PET-MAD-S 1.6 (machine-learned potential) predicts that a neutral Se vacancy in Ag2HgSe2 (C2/m) (35-atom cell, from the pure elements) has an E_f of 1.66 eV.
HSE06 predicts that Fe substituting for Si (next to 2 Si and 6 Zr) in ZrSi2 (Cmcm) (1 in 36) has a DOS within ~0.4 eV of E_F of 0.177 states/eV per atom, a spin polarisation in the vicinity of the Fermi level of 0.36 %, a total magnetic moment per cell of 3.561 Bohr magnetons and a maximum atom-resolved spin moment of 3.164 Bohr magnetons.
PBEsol gives the (11-20) facet of RaPbTeO6 (P312) (8.3 Å film) a CBM depth below vacuum of 5.46 eV.
PET-OMAD-S (machine-learned potential) gives Cu4Zn2SnPbS8 (Pm) a Voigt–Reuss–Hill shear modulus of 26.39 GPa, a modulus of elasticity (Hill average) of 70.41 GPa, a highest Gamma-point phonon wavenumber of the calculated cell of 336.0 cm^-1, an energy relative to the composition-weighted average of Cu2ZnSnS4 and Cu2ZnPbS4 in their Pmn21 forms of 2.274 meV atom⁻¹, a Poisson's ratio ν_H in the Hill approximation of 0.334 and a polycrystalline longitudinal sound velocity of 4.565 km/s.
HISS gives Pd3Ni2 (C2/c) (remark: doubtful: the cells may be in different spin or electronic states, so their differences needn't come from the stated change) a DOS within ~0.4 eV of E_F of 0.438 states/eV per atom, a spin polarisation in the vicinity of the Fermi level of -51.93 % and a maximum atom-resolved spin moment of 1.018 Bohr magnetons.
PBEsol predicts that Si at the Ge position (4-fold site) in Sr2Ir4InGe3 (C222) (1 in 9) has a DOS within ~0.4 eV of E_F of 0.437 states/eV per atom.
HSE06 gives a neutral Al vacancy in TlAlF4 (C2/c) (24-atom cell) a calculated widest band gap in the vicinity of the Fermi level of 3.812 eV and a calculated occupied-unoccupied gap of 0.000 eV.
r2SCAN predicts that MnFeAl2 (Fm-3m) has a DOS within ~0.4 eV of E_F of 0.707 states/eV per atom, a spin polarisation in the vicinity of the Fermi level of -47.74 % and a maximum atom-resolved spin moment of 3.322 Bohr magnetons.